First-principles data

crystal & case & functional & remark & sum of Na atomic spin populations [electrons] & sum of O atomic spin populations [electrons] & sum of Si atomic spin populations [electrons] \\
\hline
α-quartz SiO$_{2}$ & point defect $\mathrm{Na_{i}}$, charge 0, spin 1/2, about C1 symmetry & PBEsol on HSE06 geometries & this charge is never the stable one & 0.01 & 0.44 & 0.55 \\